- niobium beryllium carbide (NbBe2C2) (No. 164): GGA-PBEsol magnetization M 0.0 Bohr magnetons per atom
- intermetallic LiNbIr8 (No. 8), (001) surface plane: r²SCAN surface energy per unit area 2.2 J/m2